Calculations on Ca2AuSb (space group Fm-3m) with r2SCAN yield a q_Bader(Au) of -1.22 e.
Calculations on K2AuSb (space group Cmcm) with r2SCAN yield a q_Bader(Au) of -0.71 e.
Calculations on Ba2AuTl (space group Cmcm) with r2SCAN yield a q_Bader(Au) of -1.05 e.
Calculations on half-Heusler CaAuBi with r2SCAN yield a q_Bader(Au) of -1.09 e.
Calculations on CaAuSb (space group P63/mmc) with r2SCAN yield a q_Bader(Au) of -0.93 e.